DFT results

crystal & system & theory & remark & reverse barrier from the adsorbed products [eV] \\
\hline
α-cristobalite SiO2(101) with 4.9 single silanols per nm² & etch step (*NH)2(*O)SiF + HF(g) + NH3(g) → (*NH)(*O)SiF2···*NH2 + NH3(g) (HF adding across the Si-N back bond, with NH3 as the proton's relay; NH in place of two of the site's O neighbours), 1.63 nm² cell & ωB97M-V//r2SCAN+rVV10 & r2SCAN+rVV10 missed its lab check on barriers; a higher saddle may lie on the way; the saddle covers only a later part of the step; the saddle covers only part of the step & 0.21 \\